First-principles data

When the v$_{W}^{0}$ defect in hexagonal hafnium tungsten nitride (HfWN$_2$) (space group P-6m2) (36-atom supercell, referenced to the pure elements) is calculated with DFT (PBE), the formation energy E$_f$ is -0.78 eV. We ran MACE-MPA-0 (machine-learned potential) on monoclinic CoCu$_4$ intermetallic (space group C2/m) and found that its lowest q = 0 optical phonon frequency ν$_{opt}$ (minus sign if imaginary) is 118.4 cm^-1. We ran vdW-DF-cx on a neutral O interstitial in NiO (space group R-3m) (28-atom cell) and found that its total spin magnetic moment of the cell is 0.000 μB and its largest local magnetic moment (spin contribution) is 1.226 μB. We ran DFT (PBE) on KScHfSnO6 (space group Pm) (remark: doubtful) and found that its reciprocal of the direction-averaged inverse hole effective mass is 3.485 m0. We ran DFT (PBEsol) on a (101) film of nickel thallium sulfide (Ni$_2$TlS$_2$) (roughly 7 Å in thickness, outermost S sites occupied by Se) and found that its DOS within ~0.2 eV of E$_F$ is 0.978 states/eV per atom. When the (11-20) facet of trigonal magnesium mercury zinc telluride (MgHgZnTe$_3$) (space group P3m1) (film thickness 6.7 Å) is calculated with DFT (PBEsol), the mean nearest-neighbor separation is 2.682 angstrom, the slab thickness d between the centres of the outermost atoms is 5.099 angstrom and the separation of the closest pair of atoms is 2.577 angstrom. As measured, ZrO2 (tetragonal, P42/nmc) has a mean surface energy of 0.9 J/m² (nanostructure, surface enthalpy, nanocrystalline samples, area from XRD crystallite size, oxide melt solution calorimetry). We ran TPSS on the t-ZrO$_2$(100) surface (film thickness 3.6 Å) (remark: doubtful: it includes the strain energy of another functional's geometry) and found that its surface formation energy is 0.86 J/m2. We ran DFT (PBE) on the v$_{La}^{0}$ defect in cubic lanthanum carbide (La$_2$C$_3$) (space group I-43d) (40-atom cell, La-rich growth conditions) and found that its formation energy E$_f$ is 1.92 eV.